Gd3CoRh2Sn3 [P-62m] / DFT-r2SCAN / total magnetic moment per atom 2.47 μB/atom
Co2NiP [I-4] / DFT-r2SCAN / total magnetic moment per atom 0.69 μB/atom
Cs2HfO3 [C2/m, monoclinic] / r²SCAN+rVV10 / total magnetic moment per atom 0.00 μB/atom
TiFeH3 [P4mm, tetragonal] / DFT-r2SCAN / total magnetic moment per atom 0.00 μB/atom
ZnGeAs2 [P-4m2, tetragonal] / rev-vdW-DF2 / total magnetic moment per atom 0.00 μB/atom
Sr4Fe2Ru2O11 [I4/mmm] / r²SCAN+U / total magnetic moment per atom 0.00 μB/atom
Rb2LiSb [Cmcm, orthorhombic] / r²SCAN+rVV10 / total magnetic moment per atom 0.00 μB/atom
Li3Ni3Ge2 [P-4m2, tetragonal] / DFT-r2SCAN / total magnetic moment per atom 0.00 μB/atom
fluorite-type PtSn2 / DFT-r2SCAN / total magnetic moment per atom 0.00 μB/atom
PbHgF4 [I41/amd, tetragonal] / r²SCAN+rVV10 / total magnetic moment per atom 0.00 μB/atom
LiBiF6 [R-3] / DFT-PBE / total magnetic moment per atom 0.00 μB/atom
double perovskite La2CuRuO6 / DFT-r2SCAN / total magnetic moment per atom 0.00 μB/atom